Computed values

1. ordered GaP₀.₅As₀.₅ [P3m1, no. 156], (0001) biaxial strain, ε = +1.5%: DFT-PBEsol energy relative to the unstrained cell 4.956 meV/atom, mean in-plane stress, positive in tension 2.572 GPa
2. Ba₂ZrTiO₆ [P4/mmm, no. 123], ε_[001] = +2%, uniaxial: PET-MAD-S 1.6+D3(BJ) (machine-learned potential) energy relative to the unstrained cell 4.382 meV/atom, uniaxial stress, positive in tension 4.974 GPa
3. InGaAlP₃ [P3m1, no. 156], (0001) biaxial strain, ε∥ = -3%, ε⊥ = 0: GFN1-xTB (tight binding) energy relative to the unstrained cell 23.66 meV/atom, mean in-plane stress, positive in tension -5.820 GPa
4. Mg7Li [P-6m2], -1.5% biaxial strain in the (0001) plane: PET-MAD-S 1.6 (machine-learned potential) energy relative to the unstrained cell 2.846 meV/atom, mean in-plane stress, positive in tension -1.400 GPa
5. TeO2 [P43212], +1.6% biaxial strain in the (001) plane, other dimensions held: PET-OMat-S (machine-learned potential) energy relative to the unstrained cell 1.684 meV/atom, mean in-plane stress, positive in tension 0.991 GPa
6. Rb3TaO8 [I-42m], +1.2% uniaxial strain along [100]: DFT (r2SCAN) energy relative to the unstrained cell 0.454 meV/atom, uniaxial stress, positive in tension 0.828 GPa
7. Ti₈CN₇ [Cmmm, no. 65], (001) biaxial strain, ε∥ = +3%, ε⊥ = 0: GFN1-xTB (tight binding) energy relative to the unstrained cell 27.76 meV/atom, mean in-plane stress, positive in tension 13.80 GPa
8. Al2S3 [R-3c], +1.5% biaxial strain in the (0001) plane: PET-MAD-S 1.6 (machine-learned potential) energy relative to the unstrained cell 5.255 meV/atom, mean in-plane stress, positive in tension 3.198 GPa
9. ordered Hf₀.₅Ti₀.₅O₂ [P2₁, no. 4], (001) biaxial strain, ε = -2.25%: PET-OMat-S+D3(BJ) (machine-learned potential) energy relative to the unstrained cell 14.50 meV/atom, mean in-plane stress, positive in tension -9.965 GPa
10. In₂GaN₃ [Pm, no. 6], ε_[010] = +1.2%, uniaxial: PET-OMat-S (machine-learned potential) energy relative to the unstrained cell 1.164 meV/atom, uniaxial stress, positive in tension 2.111 GPa
11. Ag8SnSe6 [Pmn21], +5.4% shear strain between [010] and [001]: DFT-PBE energy relative to the unstrained cell 1.889 meV/atom, shear stress 0.509 GPa
12. ordered Sc₀.₅Al₀.₅N [P6̄m2, no. 187], sheared by +1.5% between the [11̄00] and [0001] axes: DFT (LDA) energy relative to the unstrained cell 1.260 meV/atom, shear stress 2.367 GPa
13. BiVO4 [P4/nbm], +2.4% uniaxial strain along [100]: DFT-PBEsol energy relative to the unstrained cell 2.359 meV/atom, uniaxial stress, positive in tension 2.513 GPa
14. WMoN [Imma, no. 74], sheared by +4.5% between the [100] and [001] axes: PET-OMat-S (machine-learned potential) energy relative to the unstrained cell 9.462 meV/atom, shear stress 5.356 GPa
15. ScSnGeSbSe₅ [P3m1, no. 156], (0001) biaxial strain, ε = -1%: DFT (LDA) (remark: doubtful: it includes the strain energy of another functional's geometry) energy relative to the unstrained cell -8.787 meV/atom
16. SnSi₂Ge₃ [Imm2, no. 44], [001] axis strained by +1%, remaining dimensions unchanged: DFT-PBEsol energy relative to the unstrained cell 0.789 meV/atom, uniaxial stress, positive in tension 1.162 GPa
17. 2H-copper gallium oxide, (0001) biaxial strain, ε = -0.8%: DFT-PBE energy relative to the unstrained cell 1.389 meV/atom, mean in-plane stress, positive in tension -2.167 GPa
18. β-magnesium arsenide [P3̄m1, no. 164], (101̄0) biaxial strain, ε = +1%: PET-MAD-S 1.6+D3(BJ) (machine-learned potential) energy relative to the unstrained cell 1.232 meV/atom, mean in-plane stress, positive in tension 0.966 GPa
19. Mg₂TiSiO₆ [R3, no. 146], ε_[0001] = +3%, uniaxial: PBE0 (remark: doubtful: it includes the strain energy of another functional's geometry) energy relative to the unstrained cell 12.63 meV/atom
20. rock-salt lithium chloride [Fm3̄m, no. 225], (001) biaxial strain, ε = -1%: CHGNet 0.3.0 (machine-learned potential) energy relative to the unstrained cell 0.556 meV/atom, mean in-plane stress, positive in tension -0.492 GPa
21. FeCoNi [Imm2, no. 44], [100] axis strained by +2%, remaining dimensions unchanged: MACE-MPA-0 (machine-learned potential) energy relative to the unstrained cell 3.886 meV/atom, uniaxial stress, positive in tension 5.370 GPa
22. Si₂CGe [P3m1, no. 156], (0001) biaxial strain, ε = +2%: PET-OMAD-S (machine-learned potential) energy relative to the unstrained cell 6.869 meV/atom, mean in-plane stress, positive in tension 3.698 GPa
23. CsTaS3 [P63mc], +1% biaxial strain in the (0001) plane: DFT-PBEsol energy relative to the unstrained cell 0.647 meV/atom, mean in-plane stress, positive in tension 0.377 GPa
24. MgZn₂O₃ [Cm, no. 8], (100) biaxial strain, ε = -1.2%: DFT-PBEsol energy relative to the unstrained cell 2.012 meV/atom, mean in-plane stress, positive in tension -2.151 GPa
25. ordered Ge₀.₇₅Si₀.₂₅ [P6̄m2, no. 187], ε_[0001] = +2%, uniaxial: GFN1-xTB (tight binding) energy relative to the unstrained cell 3.333 meV/atom, uniaxial stress, positive in tension 2.234 GPa
26. HfTiV₂O₈ [Cmm2, no. 35], ε_[100] = -1.2%, uniaxial: MACE-MPA-0 (machine-learned potential) energy relative to the unstrained cell 1.360 meV/atom, uniaxial stress, positive in tension -3.390 GPa
27. L10 AuAg [P4/mmm], -1.5% uniaxial strain along [100]: EAM (force field) energy relative to the unstrained cell 1.470 meV/atom, uniaxial stress, positive in tension -1.936 GPa
28. ordered Ta₀.₅Nb₀.₅N [C2/m, no. 12], ε_[100] = -2.4%, uniaxial: DFT (r2SCAN) (remark: doubtful) energy relative to the unstrained cell 6.074 meV/atom
29. carbon, two-dimensional crystal, -2% in-plane uniaxial strain perpendicular to the shortest lattice vector: DFT-PBEsol energy relative to the unstrained cell 12.77 meV/atom, uniaxial stress, positive in tension -7.221 N/m
30. InGaAl₂O₆ [R3, no. 146], (0001) biaxial strain, ε = +0.75%: SevenNet-0 (machine-learned potential) energy relative to the unstrained cell 1.496 meV/atom, mean in-plane stress, positive in tension 3.100 GPa
31. Cd₃TeS₂ [Cmc2₁, no. 36], [100] axis strained by +3.6%, remaining dimensions unchanged: DFT (r2SCAN) (remark: doubtful) energy relative to the unstrained cell 7.486 meV/atom
32. PtPd₂ [I4/mmm, no. 139], ε_[100] = +1%, uniaxial: EAM (force field) energy relative to the unstrained cell 0.810 meV/atom, uniaxial stress, positive in tension 1.748 GPa